DFT results

Formula  Theory  Remark  Thermochemical threshold E_th(0 K) [eV]
the gas-phase dissociative electron attachment e⁻ + GaHEt → GaH + C2H5⁻  B2GP-PLYP-D3(BJ)//ωB97X-D3(BJ)  not checked against measurements  1.62
the gas-phase dissociative ionization e⁻ + PO2Br → PO2 + Br⁺ + 2 e⁻  r2SCAN-D4//ωB97X-D3(BJ)  not checked against measurements  14.65
the gas-phase ion-pair formation e⁻ + AlH(nPr) → Al(nPr)⁺ + H⁻ + e⁻  B2GP-PLYP-D3(BJ)//ωB97X-D3(BJ)  not checked against measurements  8.74
the gas-phase ion-pair formation e⁻ + Se(SiMe3)Cl → SeCl⁻ + SiMe3⁺ + e⁻  PBE0-D3(BJ)//ωB97X-D3(BJ)  not checked against measurements  7.20